DFT results

crystal, space group, case, functional, mean atomic volume [Å^3/atom]
orthorhombic TaW4Mo3, "Cmmm, no. 65", -, PET-OMat-S (machine-learned potential), 16
Fe6PtNi, P4/mmm, -0.5% uniaxial strain along [100], PBEsol, 12